{"compound": "Zn₂Co₅Mn", "space_group": "I4/mmm, tetragonal", "method": "DFT-r2SCAN", "near-Fermi-level density of states (DOS, window half-width ≈ 0.2 eV) [states/eV per atom]": 0.711, "spin polarization near the Fermi level [%]": -47.25, "G_Hill [GPa]": 83.64, "Young's modulus (Voigt–Reuss–Hill average) [GPa]": 213.5, "elastic constant C11 [GPa]": 313.1, "elastic constant C12 [GPa]": 37.70}
{"compound": "Sc₈C₂O(110) surface", "space_group": "C2/m, monoclinic", "system": "16.8 Å film", "method": "DFT-HSE06", "near-Fermi-level density of states (DOS, window half-width ≈ 0.2 eV) [states/eV per atom]": 0.747}
{"compound": "Co₂YSi₂(100) surface", "space_group": "I4/mmm, tetragonal", "system": "5.7 Å film", "method": "DFT-r2SCAN", "near-Fermi-level density of states (DOS, window half-width ≈ 0.2 eV) [states/eV per atom]": 0.800}
{"compound": "double perovskite NbLa₂LiO₆", "method": "DFT-PBEsol", "remark": "doubtful", "reciprocal of the direction-averaged inverse hole effective mass [m_e]": 2.356}